Simulation summary

MgAl2O4 spinel [Fd-3m], interstitial Si
functional: r2SCAN
remark: the guest may have taken a host atom's site
distance from the Si atom to its nearest neighbour, O (charge +4): 1.77 Å